First-principles data

When CdS (P63mc) is measured, the density is 4.82 g/cm³ (300 K) and a = 4.137, c = 6.717 Å (wurtzite). wurtzite CdS (P63mc) was studied in PBE+D3(BJ), where its crystallographic density Dx equals 4.760 g cm⁻³, its average nearest-neighbor distance equals 2.538 Å, its cell parameter a equals 4.149 Å, its cell length c equals 6.760 Å and its shortest distance between cadmium and a neighbouring atom equals 2.538 Å.